Calculated properties

crystal; space group; method; dense-line contrast of the mask [%]; mask-induced best-focus difference between two pitches [nm]
Pt₄AgIn₅; #156; Meep, on r2SCAN; 95.6; 7.2
Ta₃Ru; #225; Meep, on r2SCAN; 91.9; 9.3
HfIr₆InB; #129; Meep, on r2SCAN; 95.5; 6.1
TaNiB; #62; Meep, on r2SCAN; 96.6; 5.1
Rh₇Ag₂In₈; #139; Meep, on r2SCAN; 98.1; 6.0
RuAl3; Pm-3m; Meep, on r2SCAN; 94.1; 5.7
AlZr4Se8; F-43m; Meep, on r2SCAN; 95.4; 5.7
HgGeTe; P3m1; Meep, on r2SCAN; 94.1; 17.2